MoWPt4Si6 in Pm by MACE-MPA-0 (machine-learned potential) → v_t (polycrystal) 2.776 km s⁻¹, θ_D^el 377.1 K
Ni2SeTe2 (001) surface in P-1, 9.9 Å thick film by PBEsol → vacuum work function 4.6 eV